| Compound | System | Method | Remark | Areal density of contacts from the film's Sc to the electrode's Mo [per nm²] | Shortest length of contacts from the film's Sc to the electrode's Mo [Å] | Mean length of contacts from the film's Sc to the electrode's Mo [Å] |
|---|---|---|---|---|---|---|
| a shorted capacitor of wurtzite Al0.67Sc0.33N (0001) between Mo(110) electrodes | 8 cation planes thick, ordered alloy with zigzag chains of the rarer cation, bcc Mo strained to fit the film, abrupt single-domain model, with W in place of the metal of the electrode's first plane at its top interface, polarized toward the top interface, at the interface that the polarization points away from | r2SCAN+rVV10 | not checked against measurements | 15.7 | 2.75 | 3.28 |